First-principles data

| formula | symmetry | system | theory | remark | result |
|---|---|---|---|---|---|
| orthorhombic GeSe | - | C in an interstitial position | DD-RSH-CAM | a lower state may be missing; not converged with the cell's size; a charge may not be stable; this method missed its lab check | (+/0) charge transition level above the VBM 0.34 eV; (+/0) charge transition level below the CBM 0.95 eV |
| Ir(111), with a quarter layer of O in fcc hollows (2×2) | - | N atom (bonded to 2 H and C, and to Ir of the surface) of intact adsorbed aniline, coverage 0.98 per nm² | r2SCAN ΔSCF on r2SCAN+rVV10 geometries | its lab check passed, but had no case like this; a bond of the surface opens | N 1s core-level binding energy relative to EF (calibrated against one experimental peak) 400.31 eV |
| a 5-atom Ru cluster on bare TiN(100) | - | lowest form found, unreacted with the surface | DFT-PBEsol | the same calculation in r2SCAN+rVV10 missed its lab check | per-atom dissociation energy of the supported cluster into isolated adatoms 1.29 eV; adatom detachment energy (one atom, final state an isolated adatom) 2.08 eV; energy per atom relative to the bulk metal 1.93 eV; binding energy per atom relative to free atoms (positive = bound) 5.84 eV; fragmentation energy into adsorbed clusters of 3 and 2 atoms 2.75 eV |
| titanium at the coincidence-site-lattice interface between aluminum (111) and titanium-terminated TiN(111) | - | areal solute density 1/0.90 nm⁻², commensurate 13:12 surface cells, θ = 16.1°, ε(TiN) = -1.7%, -1.7% | DFT (r2SCAN) | this method missed its lab check; an idealized interface, with no sites tried inside the TiN; may depend on the cell's size; the fracture surfaces are metastable; the conductor would break within itself first | Rice-Wang embrittlement energy per solute atom, signed negative for embrittlers and positive for cohesion enhancers, solute ending up on the Al fracture surface 0.19 eV; work of separation with solute minus that without, per area (solute on the Al side of the fracture) 0.03 J m-2 |
| an isolated pair of neutral Ar and Xe atoms | - | lowest electronic state found, relative to the separate atoms | scalar-relativistic PBE0 | the same calculation in r2SCAN missed its lab check on noble gases' repulsion below 80 eV | energy relative to the separated atoms at R = 0.25 Å 10010.1 eV; energy relative to the separated atoms at R = 0.3 Å 6593.4 eV; energy relative to the separated atoms at R = 0.35 Å 4448.5 eV; energy relative to the separated atoms at R = 0.4 Å 3129.1 eV; energy relative to the separated atoms at R = 0.45 Å 2283.3 eV; energy relative to the separated atoms at R = 0.5 Å 1718.7 eV |
| amorphous SiO2 with 4.1 OH/nm² | - | band of the umbrella of CH3 bonded to N (2 modes per cell) at the reacting site after the step O-H* + O-Hf(C5H5)(NMe2)2* → (O)2Hf(C5H5)(NMe2)* + HNMe2 (earlier: HfCp(NMe2)3 binds at O-H and loses NMe2 as HNMe2), cell area 1.5 nm² | r2SCAN+rVV10 | such values missed their lab check in r2SCAN+rVV10; one small patch, and a learned potential made the glass; the product may have lower forms | intensity-weighted band centre (harmonic) 1451 cm-1 |
| gas-phase dissociative electron attachment e⁻ + V(O)Me → VO⁻ + CH3 | - | - | CCSD(T)//ωB97X-D3(BJ) | not checked against measurements; some of this molecule's thresholds have a large triples correction; spin-contaminated | thermodynamic threshold (T = 0 K) 1.17 eV |
| ring-C6 adsorbed on Si-terminated TaSi2(10-12) | - | ring-C6: a ring of bare carbon atoms | rev-vdW-DF2 | this method missed its lab check; the surface itself rearranges | ΔEf [CH4(g)/H2(g) reference] 9.80 eV |
| gaseous Sn(HCOO)Cl3 | - | - | ωB97X-D3(BJ) | - | net dipole moment 2.78 D |
| α-Al2O3 | R-3c, rhombohedral | Sc replacing Al next to an Al vacancy defect, lowest-energy structure on the migration pathway | DFT-PBEsol | a rival form or path lies close; not checked against measurements | minimum eigenvalue of the elastic dipole tensor P(q = -3), electron chemical potential at the VBM (positive for a defect that expands the host) 4.4 eV; middle eigenvalue of the elastic dipole tensor, charge state -3, EF at the valence band maximum (positive for lattice expansion) 29.3 eV; highest principal component of the elastic dipole tensor, P_max (charge state -3, Fermi level at the valence band maximum, positive for expansion of the host) 29.3 eV |
| Σ13 (31-40) twin boundary in WC-type WC | - | - | DFT (r2SCAN) | not checked against measurements | work of separation 4.86 J m-2 |
| underdense amorphous InGaZnO4 of density 5.24 g/cm³ | - | O atom (bonded to 1 In, 1 Ga and 1 Zn; 3.61 Å from the defect) at an O vacancy holding two H (charge 0; as two H on metals; the missing O was bonded to 2 In and 2 Zn; nearest metals Zn at 2.1 Å, In at 2.2 Å, Zn at 2.6 Å, In at 3.2 Å and Ga at 3.4 Å) | DFT (r2SCAN) | not checked against measurements; a learned potential made the glass; includes a lasting rearrangement of the glass; with the core hole its sign may differ | initial-state ΔBE(O 1s) vs. the O mean in the defect-free film -0.02 eV; initial-state ΔBE(O 1s) vs. the same atom without the defect -0.06 eV |